| Formula | Space group | Case | Functional | Remark | Result | measured |
|---|---|---|---|---|---|---|
| orthorhombic Hf2CoNi3Si4 (hafnium cobalt nickel silicide) | C222 | - | PET-OMat-S (machine-learned potential) | without LO-TO splitting | highest optical phonon frequency at Γ 510 cm^-1 | - |
| tetragonal WSr2TeO8 | I-4 | - | SevenNet-0 (machine-learned potential) | - | K_0 62 GPa | - |
| CaMnF4 | I4/mcm | -1.2% biaxial strain in the (001) plane | PBE | - | computed E_gap 2.4 eV | - |
| Lu2GaBiO6 | P-6m2 | - | MACE-MPA-0+D3(BJ) (machine-learned potential) | - | K_0 155 GPa | - |
| orthorhombic B4N3Sb | Amm2 | - | rVV10 | - | computed E_gap 0.0 eV | - |
| SnCdO2 | - | sheet | PBE+SOC | doubtful | EA 1.6 eV | - |
| monoclinic Tb4CoSb9 (terbium cobalt antimonide) | C2/m | - | PBE | - | mean atomic volume 26 Å³ per atom | - |
| rhombohedral V2O3 (vanadium oxide) | R-3m | - | PBE+rVV10L | doubtful: it includes the strain energy of another functional's geometry | E_f -2.0 eV per atom | V2O3 (corundum, R-3c): formation enthalpy -1218.8 kJ/mol (298.15 K, combustion calorimetry) |